1. aluminum nitride in P6_3mc, cleavage along a (10-10) plane doped with Si at Al sites, wurtzite structure, 1.62 Si per nm² or 1 per 4 primitive cells of the plane, neutral cell, cut between atomic planes 1.79 Å apart, with Al and N outermost on both sides: r²SCAN+rVV10 on r²SCAN geometries (remark: not checked against measurements) change in unrelaxed cleavage energy per Si atom with respect to the pristine crystal -2.84 eV, ideal cleavage strength (rigid separation, estimated at the opening where the r2SCAN stress peaks) 42.0 GPa, relative change in cohesive strength vs. the pure crystal (estimated at the r2SCAN peak-stress separation) -7.4 %
2. amorphous In-Ga oxide (In:Ga = 1:1), O atom (bonded to 3 Ga at 1.85 to 2.04 Å), defect-free, quenched sample 7: r²SCAN with semicore states (remark: such values missed their lab check; a learned potential made the glass) oxygen-17 quadrupolar coupling C_Q 4.65 MHz
3. MgZnSe2 in P-4m2, zinc-site rhodium, an ordered alloy: r²SCAN+rVV10 with HSE06 band edges (remark: a charge may not be stable) q_max (stable charge states) 2 e
4. h-BN in P63/mmc, C on B's site next to a vacancy of N, at the measured lattice, charge +1, Cs symmetry, atom: the defect's C, with 2 N as neighbours: PBEsol ωE (stiffest axis, all other atoms clamped) 1178 1/cm
5. amorphous In-Zn oxide (In:Zn = 1:5), O atom (bonded to 4 Zn; 3.53 Å from the defect) at interstitial H (charge +1; as a hydroxyl; nearest metals In at 2.5 Å, Zn at 2.5 Å, Zn at 2.6 Å, Zn at 2.8 Å and Zn at 2.8 Å): LAK on r²SCAN geometries (remark: such values missed their lab check; a learned potential made the glass; includes a lasting rearrangement of the glass; the sign means little, as η is near 1) oxygen-17 quadrupolar coupling C_Q 1.96 MHz
6. isolated F adatom on a freestanding 2H-phase WS2 monolayer biaxially stretched by 4%: rev-vdW-DF2 (remark: not checked against measurements) binding energy of the free neutral atom to the sheet (positive if bound) 1.72 eV
7. yttrium aluminum garnet (YAG), aluminum-site palladium, on the 16a site with 6 O neighbours at a mean 1.92 Å, with the pure elements as reservoirs: HSE06 (remark: a hybrid suits this metal reservoir poorly; not checked against measurements) defect formation energy ΔHD,q (q = -3, EF = EV) 21.96 eV
8. an adlayer of SiCl on Rh(100), 1.16 nm² cell: r²SCAN+rVV10//rev-vdW-DF2 Ē_f per adsorbate (θ = 0.9 nm⁻², zero of energy: SiH4(g), HCl(g), H2(g)) -3.85 eV, Ē_f per adsorbate (θ = 6.9 nm⁻², zero of energy: SiH4(g), HCl(g), H2(g)) -4.00 eV, Ē_f per adsorbate (θ = 7.7 nm⁻², zero of energy: SiH4(g), HCl(g), H2(g)) -3.84 eV, Ē_f per adsorbate (θ = 8.6 nm⁻², zero of energy: SiH4(g), HCl(g), H2(g)) -3.70 eV, Ē_f per adsorbate (θ = 10.3 nm⁻², zero of energy: SiH4(g), HCl(g), H2(g)) -3.40 eV
9. aqueous cleavage of the Ga-O bond of Ga(OH)2(H2O)-OZn(OH)(H2O)2 (a cluster model of an oxide of In, Ga, Zn or Sn, such as IGZO or ITO) by water, 3 further explicit waters, in pure water, hydrolysis: LC-ωPBE-D3(BJ)/SMD//B3LYP-D4 (remark: this method missed its lab check; the change with temperature is unreliable; the metal has fewer neighbors than in many solids, so may react far more easily than its film; the metal may hold too few waters; ωB97M-V's barriers on metals are below measured ones; forms with a further bridge, which can be much lower, were left out) per-bond log10 TST rate (rate in s⁻¹) in water alone at T = 80 °C 6.2, per-bond log10 TST rate (rate in s⁻¹) in water alone at T = 160 °C 6.1
10. zinc-blende boron phosphide in F-43m, boron-site platinum: r2SCAN Bader charge of the Pt atom in charge state +2 -0.46 e, Bader charge of the Pt atom in charge state +1 -0.49 e, Bader charge of the Pt atom in charge state 0 -0.57 e, Bader charge of the Pt atom in charge state -1 -0.70 e
11. amorphous In-Ga-O with In:Ga = 2:1, In atom (bonded to 6 O; 2.77 Å from the defect) at interstitial H (charge -1; as a hydroxyl; nearest metals Ga at 2.3 Å, Ga at 2.4 Å, In at 2.6 Å, In at 2.8 Å and Ga at 3.0 Å): LAK on r²SCAN geometries (remark: such values missed their lab check, which had only other elements; a learned potential made the glass; it may ionize in a larger cell; metals trap two of the electrons, and in HSE06 such forms are almost never as stable as charge +1; includes a lasting rearrangement of the glass) ¹¹⁵In quadrupolar coupling constant C_Q -211 MHz
12. rhombohedral perovskite lanthanum aluminate, hydrogen-hafnium pair (H_i–Hf_Al), charge +1, C1 symmetry, local vibrational mode: the 4th highest of 4: r2SCAN (remark: its lab check passed, but had no case like this; may depend on the cell's size and k-points) harmonic vibrational wavenumber 837 1/cm
13. fluorosilicate glass (SiOF) with 7% F (modelled as Si36F8O68), reaction Si-F + H2S → Si-SH + HF of one molecule with one Si-F bond, at one 1.58 Å bond picked as typical, with the attacked Si bonded to F at 1.58, O at 1.61, O at 1.61 and O at 1.61 Å, and the leaving F to 1 Si: PBE0-D3(BJ) on r²SCAN+rVV10 geometries (remark: not checked against measurements; the glass is a bond-switching model) energy of the pre-reaction complex relative to the gas-phase molecule and the bare glass 0.77 eV
14. amorphous Al2O3 on amorphous InGaZnO4, Ga atom (bonded to 4 O at 1.80 to 1.94 Å; bonded to the added O; 5.4 Å into the amorphous InGaZnO4 from the interface) at interstitial O (charge 0; 5.3 Å into the amorphous InGaZnO4 from the interface) in a stack: r²SCAN ΔSCF on HSE06 geometries (remark: atoms' shifts narrowly missed their lab check; one small model of the interface; includes a wider rearrangement of the stack) Ga 2p core-electron binding energy shift (ΔCEBE), zeroed at the interior average of the amorphous InGaZnO4 film without the defect 0.04 eV
15. hydroxylated α-cristobalite SiO2(101) (single silanols, 4.9 OH/nm²), band of the symmetric C-H stretch of CH3 bonded to two Al (one mode per cell) at the reacting site after the step O-SiMe3* + Al2Me6 → O-Al2Me5* + SiMe4 (earlier: SiMe3(NMe2) binds at O-H and loses NMe2 as HNMe2), 1.6 nm² cell: PBEsol (remark: such values missed their lab check in r2SCAN+rVV10; the product may have lower forms) ω_harm 2908 1/cm
16. surface-hydroxylated m-HfO2(001) (7.6 OH_br/nm²), Ta atom (in C8H24N4Ta; bonded to 4 N, and to 3 O of the surface) of the adsorbed product of the step O-H* + Ta(NMe2)5 → O-Ta(NMe2)4* + HNMe2, coverage 0.95 per nm²: PBEsol ΔSCF on r²SCAN+rVV10 geometries (remark: its lab check passed, but had no case like this; its calibration, in a metal, may not carry over; the product may have lower forms; less sure for a transition metal in a compound) EB(Ta 4f7/2) (adsorbate-free surface E_vac = 0, calibrated to one experimental line) 29.89 eV
17. a single Na adatom on Ru(0001), with a full layer of H in fcc hollows: r²SCAN+rVV10 shortest adatom–H bond length at the global-minimum site 2.28 Å, Δz from the clean surface's topmost atom, at the most stable binding site 1.65 Å, net atomic charge from Bader analysis at the most stable site 0.88 e, absolute Hirshfeld spin moment of the adatom at its most stable site 0.00 Bohr magnetons
18. the aqueous cleavage of the Ge-N bond of GeF3-NHGe(OH)3 (a cluster model of the oxidised surface of a nitride of Ge) by OH⁻, 3 further explicit waters, etchant at 1 mol/L, associative path: ωB97M-V/SMD//B3LYP-D4 (remark: this method missed its lab check) gas-phase electronic component of the free-energy barrier at 25 °C 49.6 kJ/mol, ΔΔG‡_solv (continuum model, 25 °C) -2.1 kJ/mol, zero-point vibrational energy (ZPVE) contribution to the Gibbs energy of activation at 25 °C -10.3 kJ/mol, thermal correction to ΔH‡ at 25 °C (ZPE not included) -5.9 kJ/mol, activation entropy term −TΔS‡ at 25 °C 13.3 kJ/mol
19. bare β-Si3N4(0001), surface N atom (bonded to 3 Si; 0.4 Å below the adsorbate-free surface's top heavy atom) beside reacted CF4 (split into CF2 (on N) and 2 × F (on Si)), coverage 0.67 per nm²: PBEsol ΔSCF on r²SCAN+rVV10 geometries (remark: its lab check passed, but had no case like this; the surface is metastable, as it has a lower form; other products may be lower) EB(N 1s) (adsorbate-free surface E_vac = 0, calibrated to one experimental line) 403.61 eV, ΔEB(N 1s) relative to the substrate line 0.80 eV
20. amorphous In-Zn-O with In:Zn = 5:1, In atom (bonded to 7 O; 3.78 Å from the defect) at an O vacancy (charge 0; the missing O was bonded to 3 In and 1 Zn; nearest metals In at 2.1 Å, Zn at 2.1 Å, In at 2.1 Å, In at 2.4 Å and In at 3.8 Å): HSE06 on r²SCAN geometries (remark: such values missed their lab check, which had only other elements; a learned potential made the glass; it may ionize in a larger cell) ¹¹⁵In quadrupolar coupling constant C_Q -268 MHz
21. fluorite ceria, cerium-site nickel, in the growth that favours it most, with chemical potentials relative to the elements of -1.31 eV for Ni and -8.97 eV for Ce: r²SCAN with HSE06 band edges (remark: an unsure finite-size correction; not checked against measurements) defect formation energy ΔHD,q (q = +6, EF = EV) -2.37 eV
22. a single Sn adatom at a close-packed step of Ir(100): r²SCAN+rVV10 nearest-neighbour distance to Ir at the foot of the step 2.76 Å, atoms-in-molecules (Bader) charge at the step foot 0.69 e, absolute Hirshfeld spin magnetic moment at the base of the step 0.00 Bohr magnetons
23. aluminum arsenide, aluminum-site manganese, in its lowest form at each charge: HSE06 (remark: not checked against measurements) trap level Et − Ev (+/0) 0.03 eV, pressure coefficient of ε(+1/0) − EV 3 meV/GPa, d(EC − ET)/dp, +1/0 level -24 meV/GPa
24. 0.5 ML O(3-fold hollow)/W(110)-(2×1), surface W atom (bonded to 2 O and 10 W, and to C of the adsorbate; 1.1 Å below the adsorbate-free surface's top heavy atom) beside the adsorbed product of the step AlMe3 → AlMe2* + Me*, coverage 0.88 per nm²: r²SCAN+rVV10 (remark: the product may have lower forms) distance from W to its nearest bonded O neighbour 2.06 Å, W-O bond length (max) 2.11 Å, minimum W–W bond length 2.64 Å, longest W-W bond distance 3.17 Å, W–C(ads) bond length 2.48 Å
25. bare Au(111) surface, ordered monolayer of the phosphonic acid C6H7O3P (R-PO(OH)2 → RPO3* + H2, R = phenyl): BEEF-vdW on rev-vdW-DF2 geometries (remark: this kind of calculation missed its lab check; without the herringbone reconstruction) optimal packing density among 3.43, 3.92 and 4.58 (lowest energy per molecule) 3.43 molecules/nm²
26. m-zirconia, silicon-niobium pair (Si_Zr–Nb_Zr), charge -1, spin 1, about C1 symmetry, nucleus: Si with 4 O at 1.65 to 1.69 Å, part of the defect, 3.6 Å from the atom with the most spin: r²SCAN on HSE06 geometries (remark: the isotropic part lacks core polarization) Si-29 contact hyperfine constant -10.8 MHz, anisotropic ²⁹Si hyperfine constant b (A∥ = a + 2b) -0.54 MHz
27. protonolysis reaction RhCl3 + CH3C(O)OH → Rh(CH3C(O)O)Cl2 + HCl in the gas phase: transition-state theory with Eckart tunneling on r²SCAN-D4//ωB97X-D3(BJ) (remark: the same calculation in ωB97M-V missed its lab check on rates; a ground state's spin is unsure; needs a change of spin, so may be far slower; overstated, as the saddle lies below the reactants) log10 of the singlet-channel high-pressure limiting rate coefficient in cm³ molecule⁻¹ s⁻¹ at 100 °C -9.6, log10 of the singlet-channel high-pressure limiting rate coefficient in cm³ molecule⁻¹ s⁻¹ at 200 °C -10.3, log10 of the singlet-channel high-pressure limiting rate coefficient in cm³ molecule⁻¹ s⁻¹ at 300 °C -11.1, log10 of the singlet-channel high-pressure limiting rate coefficient in cm³ molecule⁻¹ s⁻¹ at 400 °C -11.6
28. polar o-phase (Pca21) HfO2 (111) film with 6 layers of metal ions and vacuum on both sides, polar axis c, with 1 × (OH⁻ added on the positive face and H⁺ added on the negative face), doped with 1 Si for Hf per 45 Å² cell, dopants in the outermost cation layer at the polarization's negative face: r²SCAN on r²SCAN+rVV10 geometries (remark: not checked against measurements; includes a lasting rearrangement of the host; sensitive to the arrangement of H) E_vac offset change vs. undoped film (P+ face minus P− face) -0.90 eV
29. polar Pca2_1 Hf0.5Zr0.5O2(001) slab between the (110) faces of two tungsten electrodes shorted together, 8 cation planes thick, ordered alloy, bcc W strained to fit the film, abrupt single-domain model, polarization counted from cubic fluorite, with V in place of all the outermost cations and 1/2 O added for each outermost cation at its top interface, polarized toward the top interface, planes counted from the interface that the polarization points away from: r²SCAN+rVV10 (remark: not checked against measurements) DOS(EF) of cation plane 1 0.10 per eV per cation, DOS(EF) of cation plane 2 0.0054 per eV per cation, DOS(EF) of cation plane 3 0.00027 per eV per cation, DOS(EF) of cation plane 4 3e-05 per eV per cation, DOS(EF) of cation plane 5 0.00016 per eV per cation, DOS(EF) of cation plane 6 0.0021 per eV per cation
30. Si(OH)3-OH(aq) hydrolysis via Si–O scission, no further explicit waters, etchant at 1 mol/L, associative path: DLPNO-CCSD(T)/CBS//B3LYP-D4 plus ωB97M-V/SMD solvation (remark: this method missed its lab check) activation free energy at 25 °C (largest rise from the reactants or any earlier minimum) 148.4 kJ/mol, per-bond log10 TST rate (rate in s⁻¹) in water alone at T = 25 °C -13.2
31. bare rutile SnO2(110), ordered monolayer of the thiol C10H5F17S (R-SH → RS* + H*, R = 1H,1H,2H,2H-perfluorodecyl, H* on a surface anion), 2.33 molecules per nm², 1 per cell: rev-vdW-DF2 (remark: this kind of calculation missed its lab check; sensitive to the slab's thickness) monolayer height, measured from the uncoated surface's highest atom to the molecules' highest atom with H omitted 9.8 Å
32. iridium monosilicide in Pnma, interstitial argon (Ar_i) diffusion, on the way Ar takes a site of Si and pushes that atom out, at the highest saddle for diffusion along [010], Ar next to 3 Ir and 4 Si, host Si displaced off the lattice sites: r2SCAN (remark: rough, from a coarse k-mesh) V_rel 23.4 Å^3